* Cu (space group Fm-3m), cleavage through a sheet of S on Cu sites in the (111) plane, 6.03 S per nm² or 1 per 3 primitive cells of the plane, neutral cell, cut between atomic planes 2.06 Å apart: PBEsol on rescaled r²SCAN geometries (remark: not checked against measurements) change in unrelaxed cleavage energy per S atom with respect to the pristine crystal -1.30 eV, critical stress σc for rigid cleavage, estimated at the r²SCAN peak-stress opening 14.8 GPa, estimated change in peak cohesive stress (σ_max − σ_max,pure)/σ_max,pure at the r2SCAN peak-traction opening -37.5 %